Q: What does DD-PBE0 give for an extra H2O (molecular or dissociated to form two hydroxyls) in amorphous InGaZnO4 (at a site beside a void where it rests at charge 0 as two hydroxyls, with O bonded to Zn at 1.92 Å, In at 2.11 Å, Zn at 2.24 Å, and O bonded to Ga at 1.96 Å, Zn at 2.17 Å, Ga at 2.20 Å) (remark: a learned potential made the glass; not checked against measurements, and a related check on crystals missed; one site in one model)?
A: The E_2OH − E_molecule is -0.53 eV.